{"compound": "bilayer of GaSe-type Ga2SSe (S-Ga-Ga-Se from the bottom) on H-MoTe2 in AbA AccA stacking", "system": "anion positions in capital letters, lowest plane first, strained to remove the lattice mismatch", "method": "optB86b-vdW", "remark": "not checked against measurements; sensitive to the choice of valence shells", "energy relative to AbA BaaB stacking [meV per unit cell]": 72.88, "interlayer spacing between the facing atomic planes [Å]": 3.929}